| Crystal | Symmetry | Functional | Remark | E_form [eV/atom] | experimental value |
|---|---|---|---|---|---|
| orthorhombic Ni5In | #65 | HSE06 | doubtful: it relaxed to a cell whose proportions differ from the given one's by over 8% | -0.1 | - |
| hexagonal LiTaSe2 | #187 | SCAN+rVV10 | - | -1.0 | - |
| monoclinic K2Cd2SnTe4 | #12 | PET-MAD-S 1.6 (machine-learned potential) | - | -0.8 | - |
| orthorhombic K2Ag2TiS4 | #21 | HSE06 | - | -1.1 | - |
| tetragonal Ti2VAu | #123 | mBEEF | - | -0.3 | - |
| orthorhombic ScMgAl | #74 | MS2 | - | -0.2 | - |
| hexagonal TiAg2 | #191 | rMS-RPBEl | - | 0.0 | - |
| orthorhombic Mg2ZnO3 | #47 | HSE06 | doubtful: it includes the strain energy of another functional's geometry | -2.4 | - |
| monoclinic SrCO3 (strontium carbonate) | #12 | MS-PBEl | - | -2.2 | SrCO3 (Pnma): formation enthalpy -1220.1 kJ/mol (298 K) |
| rhombohedral Sc2GeS | #166 | PBEsol | - | -1.4 | - |
| HfTi2Re | Immm | MS0 | - | -0.3 | - |
| tetragonal La6MnZnN2 | #139 | PBEsol | - | -0.5 | - |
| monoclinic Sr2As2O2S3 | #12 | PBEsol+D3(BJ) | doubtful: it includes the strain energy of another functional's geometry | -1.6 | - |
| rhombohedral InBiTe2 | #160 | r2SCAN | - | -0.3 | - |
| orthorhombic VAl | #65 | LAK | - | -0.3 | - |
| rhombohedral CsHgSb | #160 | PET-OMat-S (machine-learned potential) | - | -0.3 | - |
| hexagonal Hf2ZnN | #194 | MACE-MPA-0 (machine-learned potential) | - | -1.0 | - |
| monoclinic ordered AlP0.4Sb0.2As0.4 | #5 | vdW-DF-C09 | - | -0.4 | - |
| hexagonal PdCu2Sn2 | #187 | r2SCAN | - | -0.1 | - |
| tetragonal AlP (aluminum phosphide) | #136 | MS2 | doubtful: it includes the strain energy of another functional's geometry | -0.7 | AlP (F-43m): formation enthalpy -0.8628 eV/atom (single crystal, 298 K) |
| trigonal V2CN | #156 | r2SCAN | - | -0.9 | - |
| Ca2HgZnS4 | R3m | PBEsol | - | -1.1 | - |
| rhombohedral MnRu4Ga3 | #166 | optB86b-vdW | not the ground state; doubtful: it includes the strain energy of another functional's geometry | -0.2 | - |
| ZnAlSbTe | R3m | PET-OMAD-S+D3(BJ) (machine-learned potential) | - | -0.2 | - |